Pd2AuBi [Fm-3m]; DFT (r2SCAN); ρ: 14.10 g cm⁻³; energy relative to competing phases: 24 meV atom⁻¹; E_coh: 3.67 eV per atom; DOS at E_F: 0.33 per eV per atom
Bi2AlCrO6 [R3]; r²SCAN+U; ρ: 8.52 g cm⁻³; energy relative to competing phases: 39 meV atom⁻¹
LiAuI2 [C2/m]; r²SCAN+rVV10; ρ: 6.22 g cm⁻³; energy relative to competing phases: 93 meV atom⁻¹; E_coh: 2.70 eV per atom
Hf2Fe3Co3Si4 [P6/mmm]; DFT (r2SCAN); ρ: 8.78 g cm⁻³; energy relative to competing phases: 61 meV atom⁻¹; E_coh: 5.47 eV per atom; DOS at E_F: 0.28 per eV per atom